| Crystal | Space group | System | Theory | Remark | Result | experiment |
|---|---|---|---|---|---|---|
| ordered In0.25Ga0.75S | No. 156 | indium-site cadmium (Cd_In), 1 of 4 replaced | SevenNet-l3i5 (machine-learned potential) | doubtful: it includes the strain energy of another functional's geometry | substitution energy E_sub 1.01 eV | - |
| Y2Sc4AlGaN8 | No. 65 | - | GGA-PBEsol | doubtful: the cell and its end members may not have kept one structure | energy of mixing ΔE_mix (reference states: YSc2AlN4 and YSc2GaN4, both in space group I4/mmm) -3.027 meV/atom | - |
| Hf2ZrS5Te | No. 8 | sheet, 2-layer-thick film | PBE+D3(BJ) | - | cleaving energy 0.40 J/m2 | - |
| (100) rutile-type silica surface | - | 10.5 Å thin film | SevenNet-0 (machine-learned potential) | - | surface energy γ 1.06 J/m2 | SiO2 (amorphous): mean surface energy = 0.26 J/m² (296 K, total surface energy (enthalpy), heat of solution) |
| InGa3Al2N6 | Cm | neutral N vacancy (next to 2 Al and 2 Ga), 36-atom cell | PBE+D3 | doubtful | total spin moment ms of the cell 0.477 Bohr magnetons; highest spin moment of any atom 0.089 Bohr magnetons | - |
| (111) L12 AgPt3 surface | No. 221 | 4.5 Å thin film | GGA-PBEsol | - | density of states within about 0.2 eV of the Fermi energy 1.271 states/eV per atom | - |
| zinc selenide (ZnSe) | - | (110) film, thickness ≈ 12 Å | HSE06@PBE | - | theoretical minimum vertical band gap 2.740 eV | - |
| In2B3AlAs6 | No. 8 | - | r²SCAN | - | direction-averaged hole mass mh (harmonic mean) 0.162 m_0 | - |
| Al5GaN6 | P31m | (10-10) surface, 9.4 Å film | GGA-PBEsol | - | electron affinity χ 3.07 eV | - |
| Nb3AsP2 | No. 5 | - | GGA-PBEsol | - | formation energy -0.95 eV per atom | - |
| RuIrSi2 | - | (110) film, approx. thickness 15 Å, Pd instead of the outermost Ru | rev-vdW-DF2 | - | electron work function 4.95 eV | - |
| ordered CsBr0.5Cl0.5 | No. 123 | - | GGA-PBE | doubtful: it includes the strain energy of another functional's geometry | energy of mixing ΔE_mix (reference states: CsCl and CsBr, both in space group Pm-3m) 6.568 meV/atom | - |
| Pt2Al3 | No. 164 | neutral platinum-on-aluminum antisite (Pt_Al) (11-fold site), -0.8% biaxial (0001) strain, 45-atom supercell, Al-rich conditions | RPBE | doubtful: it includes the strain energy of another functional's geometry | formation enthalpy 3.99 eV | - |
| W2AlN | No. 194 | nitrogen-site carbon (C_N), 1 of 8 replaced | r²SCAN | - | density of states within about 0.4 eV of the Fermi energy 0.519 states/eV per atom | - |
| Sb4SeTe5 | C2/m | neutral Te vacancy (site 1 of 3), 30-atom cell, from the pure elements | PBE+D3(BJ) | - | formation enthalpy 1.72 eV | - |
| AgCuAl6 | No. 47 | copper-site nickel (Ni_Cu), 1 of 4 replaced | GGA-PBE | - | length of lattice vector a 2.826 angstrom; length of lattice vector b 5.744 angstrom; c-axis lattice parameter 7.816 angstrom; ⟨dNN⟩ (dopant site, 12-fold coordination) 2.719 angstrom; per-atom volume change ΔV/V0 -0.485 % | - |
| hP12-WB2 | P63/mmc | - | rev-vdW-DF2 | - | density of states within about 0.4 eV of the Fermi energy 0.285 states/eV per atom | - |
| InAl2P3 | No. 156 | neutral aluminum vacancy (V_Al) (site 2 of 2), 24 atoms per supercell | PBE+D3 | - | highest spin moment of any atom 0.179 Bohr magnetons | - |
| (10-10) ordered Ta0.5Nb0.5C surface | No. 164 | 13.5 Å thin film | r2SCAN+SOC | doubtful | density of states within about 0.2 eV of the Fermi energy 0.418 states/eV per atom | - |
| cuprous oxide (Cu2O) | No. 224 | - | GGA-PBE | - | theoretical largest energy gap near the Fermi level 0.505 eV; theoretical HOMO-LUMO gap 0.505 eV | band gap = 2.1 eV (cuprite) |
| Li2ScBiS4 | No. 12 | - | PET-OMat-S+D3(BJ) (machine-learned potential) | - | cell volume per atom 18.8 Å³/atom | - |
| (110) PtNiCu2 surface | No. 25 | 4.2 Å thin film | GGA-PBEsol | - | density of states within about 0.2 eV of the Fermi energy 1.415 states/eV per atom | - |
| PdNiSi | No. 157 | - | GGA-PBE | - | length of lattice vector a 6.155 angstrom; c-axis lattice parameter 3.504 angstrom | - |
| In2AsSb | Pmn21 | - | GGA-PBE | - | cell volume per atom 32.6 Å³/atom | - |